Computed values

Calculations on Y3Pt7Ga4 in C2/m with r2SCAN yield an Y-4d N(EF) per eV per Y atom of 0.51, a Pt-5d N(EF) per eV per Pt atom of 0.22, a Ga-4s N(EF) per eV per Ga atom of 0.033 and a Ga-4p N(EF) per eV per Ga atom of 0.38.
With r2SCAN, we obtain for Pd5Au2Zn2 in No. 12 a CIE L* of 82, an a* coordinate in CIELAB color space of 0.00, a CIELAB b* of 5 and a colour coordinate C* (CIELAB) of 5.